First-principles data

Compound  Space group  System  Functional  Remark  Vacuum work function [eV]
VTiC  I4<sub>1</sub>md, #109  (110)-oriented surface, 4.3 Å thick  vdW-DF-cx  -  3.78
PdNb2Te6  -  Mo substituting for Nb in a sheet, 1 in 6  DFT-r2SCAN  -  4.68
InHf<sub>4</sub>C<sub>2</sub>As  P-6m2, #187  (11-20)-oriented surface, 8.3 Å thick  DFT (LDA)  -  3.92
Au<sub>3</sub>Ge<sub>2</sub>  P-1, #2  (010)-oriented surface, 10.5 Å thick  DFT-HSE06  -  4.63
InAu<sub>2</sub>Sr  P6<sub>3</sub>/mmc, #194  (10-10)-oriented surface, 12.4 Å thick  DFT-PBEsol  -  3.27
Cu2NiAsS4  I-42m  (100) surface, 5.2 Å film  DFT-r2SCAN  -  5.26
TiHf<sub>2</sub>C<sub>2</sub>  C2/m, #12  (001)-oriented surface, 11.7 Å thick  DFT-r2SCAN  -  2.79
VWZr<sub>2</sub>C<sub>4</sub>  -  film, in (11-20) orientation,, approx. thickness 8 Å, Nb instead of the outermost Zr  DFT-r2SCAN  doubtful: the cells may differ in a second way, such as a distortion that only some of them made, so their differences needn't come from the stated change  3.91